First-principles data

When the Ga_Hg defect in HgLiCsSe2 (Cmme) (1 in 6) is calculated with r²SCAN, the substitution energy is 0.67 eV.
We ran PBEsol on the Ga_Ge defect in Sn2GeSi2 (C2/m) (1 in 6) and found that its density of states within about 0.4 eV of the Fermi level is 0.153 states/eV per atom.
When PtRhRu2 (P4mm) is calculated with SG4, the density of states within about 0.4 eV of the Fermi level is 1.087 states/eV per atom.
We ran PBEsol+U on CrAg2O2 (10-10) (P-3m1) (5.0 Å film) and found that its work function is 4.94 eV.
When the Rh_Pt defect in PtSr2H4 (I4/mmm) (1 in 5) is calculated with r²SCAN, the lattice constant a is 3.819 Å, the lattice constant c is 14.15 Å, the mean distance from the doped site to its 2 nearest neighbours is 1.677 Å and the change in volume per atom is 0.456 %.
We ran r²SCAN on the neutral V_Ga defect in GaZnCoRh (F-43m) (32-atom cell) and found that its mean outward shift of the defect site's first shell of neighbours is -0.002 Å and its largest shift of a host atom is 0.048 Å.
When SrLa5In4 (P4/mmm) is calculated with r²SCAN, the lattice constant a is 3.955 Å and the lattice constant c is 22.08 Å.
We ran BEEF-vdW on the (11-20) surface of CdHg3ZnTe5 (R3m) (9.1 Å film) and found that its electron affinity is 4.33 eV.
When the Hf_Ti defect (site 2 of 4) in Ga11ZnTi4 (P4mm) (12.5% Hf) is calculated with PBEsol, the density of states within about 0.4 eV of the Fermi level is 0.299 states/eV per atom.
We ran PBEsol on CdK2GeSe4 (I-42m) and found that its mean electron mass is 0.44 m_e.
We ran LAK on the Pb_Sb defect in RhZrSb (F-43m) (25% Pb) (remark: doubtful) and found that its net spin moment of the cell is 0.438 μB and its largest spin moment on one atom is 0.087 μB.
When Ti5C4O (001) (Immm) (15.2 Å film) is calculated with PBEsol+DMFT, the largest lasting moment of a d shell in the paramagnet is 0.103 μB, the largest instantaneous moment of a d shell is 1.540 μB and the mass enhancement of the quasiparticles is 1.140.
When the F_C defect in AgBC4N4 (P-43m) (1 in 12) is calculated with r²SCAN, the substitution energy is 2.01 eV.
When AlAgY (11-20) (P-6m2) (9.1 Å film) is calculated with r2SCAN+D3(BJ)-ATM (remark: doubtful: the cells may differ in a second way, such as a distortion that only some of them made, so their differences needn't come from the stated change), the surface energy is 1.58 J/m2.
When the W_Mo defect (site 3 of 3) in Mo5Nb6Ge (C2/m) (1 in 10) is calculated with SevenNet-0 (machine-learned potential), the substitution energy is 0.15 eV.
We ran r2SCAN+rVV10 on Mo4Nb (100) (I4/m) (7.1 Å film) and found that its surface energy is 3.60 J/m2.
We ran PBEsol on a (10-10)-oriented film of La2Mg6Ge3 (about 7 Å thick (on the ordered crystal's own axes), with Sn for the outermost Ge) and found that its density of states within about 0.2 eV of the Fermi level is 0.549 states/eV per atom.
We ran PBEsol on a (001) film of Zr3As2 (about 10 Å thick, with Ta for the outermost Zr) and found that its density of states within about 0.2 eV of the Fermi level is 0.813 states/eV per atom.
We ran PBEsol on IrTiSc (10-10) (P-62m) (3.8 Å film) and found that its surface energy is 2.07 J/m2.
We ran N12-SX on ZnCd3S2Te2 (11-20) (P3m1) (8.5 Å film) and found that its electron affinity is 3.42 eV.
When the neutral C_i defect in GaHf3N2 (P63/mmc) (48-atom cell, from the pure elements) is calculated with r2SCAN+SOC (remark: doubtful: it includes the strain energy of another functional's geometry), the defect formation energy is 2.06 eV.
We ran AM05 on NiMnCuGeO6 (R3) (remark: not the ground state; doubtful: it includes the strain energy of another functional's geometry) and found that its energy of formation is -1.23 eV/atom.
When the N_O defect (site 1 of 6) in HfZr3O8 (Pmm2) (12.5% N) is calculated with r²SCAN, the net spin moment of the cell is 0.999 μB.
We ran r2SCAN+D3(BJ) on the N_S defect (site 1 of 5) in PtSn3S5Se3 (Pm) (1 in 10) and found that its lattice constant a is 6.358 Å, its lattice constant b is 3.679 Å, its lattice constant c is 11.73 Å, its mean distance from the doped site to its 3 nearest neighbours is 2.226 Å and its change in volume per atom is -1.986 %.